According to r2SCAN-D4//ωB97X-D3(BJ), the gas-phase oxidative addition RhCl(PF3) + SiH2Cl2 → Rh(SiH2Cl)Cl2(PF3) (remark: the same calculation in ωB97M-V missed its lab check on activation energies) has a 298 K activation enthalpy for the triplet channel measured from the separated-reactant asymptote of -3.3 kJ mol⁻¹.
At the ωB97M-V//PBE0-D3(BJ) level, the gas-phase reaction MoOF4 + H2 → Mo(O)HF3 + HF (remark: not checked against measurements) shows an enthalpy of activation at 298 K (one step, relative to separated reactants) of 166.9 kJ mol⁻¹, a ΔG‡ (298 K, 1 bar), one step, relative to separated reactants of 200 kJ mol⁻¹, a ΔG‡ (500 K, 1 bar), one step, relative to separated reactants of 223 kJ mol⁻¹ and a ΔG‡ (700 K, 1 bar), one step, relative to separated reactants of 247 kJ mol⁻¹.
At the r2SCAN-D4//ωB97X-D3(BJ) level, the gas-phase reaction Al(CH3)3 + SiH3NHSiH3 → Al(N(SiH3)2)(CH3)2 + CH4 (second reactant: a molecular model of an imide bridge; surface modeled: silicon nitride) (remark: not checked against measurements) shows a Δ‡H at 298 K (singlet PES, referenced to separated reactants) of -9.5 kJ mol⁻¹.
At the r2SCAN-D4//ωB97X-D3(BJ) level, the abstraction Ga(CH3)3(g) + Cl(g) → Ga(CH2)(CH3)2(g) + HCl(g) (remark: the same calculation in ωB97M-V missed its lab check on activation energies; the saddle lies below the separated products) shows an enthalpy barrier at 298 K with respect to the free reactants on the doublet potential energy surface of -63.8 kJ mol⁻¹.